| crystal | method | R(La-Cl_LG) in the reactant, LG = leaving group [Å] | overall Wiberg-Mayer bond order between the leaving ligand and the rest of the complex | relaxed stretching force constant of the bond being broken [N/m] | atoms-in-molecules (AIM) charge on the leaving ligand in the reactant [e] | electronic dissociation energy to frozen fragments [kJ mol⁻¹] |
|---|---|---|---|---|---|---|
| the gas-phase reaction LaCp2Cl → LaCp2 + Cl | PBE0-D3(BJ) | 2.638 | 0.90 | 135 | -0.76 | 525 |